Calculated properties

[PBE] ZrNbV₄ (space group F4̄3m, No. 216): density = 6.76 g/cm³, cohesive energy = 5.78 eV/atom, states at Fermi level = 2.06 per eV per atom
[r2SCAN] BaV2OF6 (space group Cc): density = 4.65 g/cm³, cohesive energy = 5.42 eV/atom, states at Fermi level = 0.446 per eV per atom
[r2SCAN] potassium fluoride (KF) (space group Pm3̄m, No. 221): density = 2.98 g/cm³, energy above competing phases = 57 meV/atom; vs experiment: KF (phase not stated): density 2.5618 g/cm³ (single crystal, 140 K)
[r²SCAN+U] LiFePdF₆ (space group P4̄2₁m, No. 113): density = 4.35 g/cm³, energy above competing phases = 29 meV/atom
[PBE] OsSeS (space group P2₁3, No. 198): density = 10.06 g/cm³, energy above competing phases = 18 meV/atom, cohesive energy = 4.95 eV/atom, states at Fermi level = 0.035 per eV per atom
[r2SCAN] Eu3BO6 (space group Cmc21): density = 7.22 g/cm³, energy above competing phases = 69 meV/atom, cohesive energy = 5.99 eV/atom
[r²SCAN+rVV10] K2PdBr6 (space group Fm-3m): density = 4.18 g/cm³, cohesive energy = 2.79 eV/atom
[r²SCAN+rVV10] Co₃Ni₂Rh (space group C2/m, No. 12): density = 9.81 g/cm³, energy above competing phases = 30 meV/atom, cohesive energy = 5.09 eV/atom, states at Fermi level = 0.97 per eV per atom
[r2SCAN] TmScO₃ (space group R32, No. 155): density = 6.86 g/cm³, energy above competing phases = 60 meV/atom
[PBE] hexagonal YPdAl: density = 6.11 g/cm³, energy above competing phases = 11 meV/atom, cohesive energy = 4.65 eV/atom, states at Fermi level = 0.73 per eV per atom
[r2SCAN] Cs₃NbO₂(O₂)₂ (space group P1, No. 1): density = 4.44 g/cm³, cohesive energy = 4.41 eV/atom
[r2SCAN] LaSc₃S₆ (space group C2/m, No. 12): density = 3.18 g/cm³, energy above competing phases = 12 meV/atom, cohesive energy = 5.66 eV/atom
[r²SCAN+rVV10] K₂Mn₂VS₄ (space group Ibam, No. 72): density = 3.03 g/cm³, cohesive energy = 4.13 eV/atom
[r2SCAN] V₃Sn (space group Pm3̄n, No. 223): density = 7.10 g/cm³, energy above competing phases = -19 meV/atom, cohesive energy = 4.47 eV/atom, states at Fermi level = 0.18 per eV per atom
[r²SCAN+rVV10] barium metaantimonate (BaSb₂O₆) (space group P3̄1m, No. 162): density = 5.63 g/cm³, energy above competing phases = -132 meV/atom, cohesive energy = 4.90 eV/atom
[r2SCAN] Fe₂MnAl (space group I4/mmm, No. 139): density = 6.35 g/cm³, energy above competing phases = 79 meV/atom, cohesive energy = 4.14 eV/atom, states at Fermi level = 0.73 per eV per atom